## m-phase HfO2(001) on an amorphous SiO2 layer, Si atom (bonded to 3 O at 1.62 to 1.63 Å and 1 Si at 2.60 Å; 1.3 Å from the defect's centre; 3.5 Å into the amorphous SiO2 from the interface) at an O vacancy (charge 0; 3.4 Å into the amorphous SiO2 from the interface) in a stack
HSE06 results
remark: one small model of the interface
net charge on Si from ground-state IAO population analysis: 1.40 e

## CdSe (cadmium selenide) [P6_3mc, #186], wurtzite, (10-10)[-12-10] shear, all other stress components relaxed
r2SCAN results
stored elastic energy under 21% shear deformation: 47.6 meV/atom
stored elastic energy under 24.5% shear deformation: 61.2 meV/atom
stored elastic energy under 28% shear deformation: 75.3 meV/atom
stored elastic energy under 31.5% shear deformation: 89.3 meV/atom
stored elastic energy under 35% shear deformation: 102.5 meV/atom